DFT results

According to hybrid DFT (HSE06), Si on Hf's site next to interstitial O in HfZrO4 (space group Pc) (an ordered alloy) has a complex binding energy for Fermi energy at mid-gap (positive = bound) of 0.96 eV and a complex binding energy for neutral defects (positive = bound) of 0.91 eV. According to DFT (r2SCAN), Nb on Hf's site next to interstitial F in monoclinic HfO2 (space group P21/c) (remark: Nb_Hf–F_i can rearrange into a lower defect; F_i can rearrange into a lower defect) has a complex binding energy for (Nb_Hf-F_i)[0] from Nb_Hf[+] + F_i[−] (positive = bound) of 0.30 eV, a complex binding energy for (Nb_Hf-F_i)[−] from Nb_Hf[0] + F_i[−] (positive = bound) of 0.14 eV and a complex binding energy for (Nb_Hf-F_i)[2−] from Nb_Hf[−] + F_i[−] (positive = bound) of -0.01 eV. According to hybrid DFT (HSE06), a silicon divacancy in 4H-SiC (space group P63mc) (remark: v_Si–v_Si(-4) can rearrange into a lower defect; v_Si–v_Si(-4) may not be converged; v_Si can rearrange into a lower defect) has a complex binding energy for (V_Si-V_Si)[4−] from V_Si[2−] + V_Si[2−] (positive = bound) of -1.36 eV. At the hybrid DFT (HSE06) level, oxygen in an interstitial position adjacent to aluminum at a substitutional site in diamond cubic Si (space group Fd-3m) shows a complex binding energy for Fermi energy at the valence band edge (positive = bound) of 0.52 eV, a complex binding energy for Fermi energy at mid-gap (positive = bound) of 0.02 eV, a complex binding energy for Fermi energy at the conduction band edge (positive = bound) of 0.02 eV and a complex binding energy for neutral defects (positive = bound) of 0.21 eV. At the hybrid DFT (HSE06) level, a zirconium-on-gallium substitution adjacent to a carbon-on-oxygen substitution in monoclinic Ga2O3 shows a complex binding energy for Fermi energy at mid-gap (positive = bound) of -1.26 eV, a complex binding energy for Fermi energy at the conduction band edge (positive = bound) of 0.71 eV and a complex binding energy for neutral defects (positive = bound) of 0.29 eV. According to PBE0, hydrogen in an interstitial position adjacent to a nitrogen-on-oxygen substitution in cubic Sc2O3 (space group Ia-3) has a complex binding energy for (N_O-H_i)[3+] from N_O[2+] + H_i[+] (positive = bound) of -0.30 eV, a complex binding energy for (N_O-H_i)[0] from N_O[−] + H_i[+] (positive = bound) of 1.57 eV and a complex binding energy for (N_O-H_i)[2−] from N_O[−] + H_i[−] (positive = bound) of -0.19 eV. According to DFT (r2SCAN), oxygen in an interstitial position adjacent to hydrogen in an interstitial position in β-Si3N4 (remark: the host may rearrange around O_i(-2)) has a complex binding energy for (H_i-O_i)[3−] from H_i[−] + O_i[2−] (positive = bound) of -0.78 eV. According to hybrid DFT (HSE06), a fluorine-on-nitrogen substitution adjacent to a fluorine-on-nitrogen substitution in wurtzite GaN (space group P63mc) has a complex binding energy for (F_N-F_N)[4+] from F_N[2+] + F_N[2+] (positive = bound) of -1.74 eV, a complex binding energy for (F_N-F_N)[2+] from F_N[0] + F_N[2+] (positive = bound) of 1.01 eV and a complex binding energy for (F_N-F_N)[0] from F_N[0] + F_N[0] (positive = bound) of 1.22 eV. According to hybrid DFT (HSE06), a tantalum-on-tin substitution adjacent to a nitrogen-on-oxygen substitution in cassiterite (SnO2) has a complex binding energy for (N_O-Ta_Sn)[+] from N_O[0] + Ta_Sn[+] (positive = bound) of -0.17 eV and a complex binding energy for (N_O-Ta_Sn)[0] from N_O[−] + Ta_Sn[+] (positive = bound) of 0.78 eV. According to PBE0, an aluminum vacancy adjacent to a carbon-on-nitrogen substitution in wurtzite AlN (remark: C_N–v_Al(-4) may not be converged; C_N–v_Al can rearrange into a lower defect; v_Al can rearrange into a lower defect) has a complex binding energy for (C_N-V_Al)[4−] from C_N[−] + V_Al[3−] (positive = bound) of -1.99 eV. At the PBE0 level, C on Al's site next to C on Al's site in alpha-Al2O3 (space group R-3c) (remark: C_Al–C_Al(-6) may not be converged; the host may rearrange around C_Al(-3)) shows a complex binding energy for (C_Al-C_Al)[6−] from C_Al[3−] + C_Al[3−] (positive = bound) of 3.03 eV. At the hybrid DFT (HSE06) level, a lanthanum-on-zirconium substitution adjacent to a calcium-on-zirconium substitution in monoclinic ZrO2 (remark: the host may rearrange around Ca_Zr–La_Zr(+2); the host may rearrange around Ca_Zr(0); the host may rearrange around La_Zr(+2)) shows a complex binding energy for (Ca_Zr-La_Zr)[2+] from Ca_Zr[0] + La_Zr[2+] (positive = bound) of 0.81 eV. According to PBE0, a boron vacancy adjacent to a sulfur-on-nitrogen substitution in cubic BN (remark: S_N–v_B(0) has rearranged away from the named sites) has a complex binding energy for (S_N-V_B)[0] from S_N[+] + V_B[−] (positive = bound) of 3.91 eV. According to hybrid DFT (HSE06), a titanium vacancy adjacent to a niobium-on-titanium substitution in rutile (TiO2) (remark: sensitive to the host's soft mode; the host may rearrange around Nb_Ti–v_Ti(+1); the host may rearrange around v_Ti(0)) has a complex binding energy for (Nb_Ti-V_Ti)[+] from Nb_Ti[+] + V_Ti[0] (positive = bound) of 0.13 eV. According to PBE0, C on O's site next to interstitial Na in alpha-quartz SiO2 (space group P3221) (remark: C_O–Na_i(+3) may not be converged; the host may rearrange around C_O–Na_i(+3)) has a complex binding energy for (C_O-Na_i)[3+] from C_O[2+] + Na_i[+] (positive = bound) of -1.61 eV. According to hybrid DFT (HSE06), Sn on In's site next to interstitial F in bixbyite In2O3 (space group Ia-3) (remark: F_i can rearrange into a lower defect) has a complex binding energy for Fermi energy at mid-gap (positive = bound) of 0.45 eV, a complex binding energy for Fermi energy at the conduction band edge (positive = bound) of 0.45 eV and a complex binding energy for neutral defects (positive = bound) of 2.06 eV. According to hybrid DFT (HSE06), hydrogen in an interstitial position adjacent to a boron-on-gallium substitution in zinc-blende GaAs has a complex binding energy for (B_Ga-H_i)[+] from B_Ga[0] + H_i[+] (positive = bound) of 0.18 eV, a complex binding energy for (B_Ga-H_i)[0] from B_Ga[0] + H_i[+] + e⁻ (positive = bound) of 1.10 eV and a complex binding energy for (B_Ga-H_i)[−] from B_Ga[0] + H_i[−] (positive = bound) of 1.02 eV.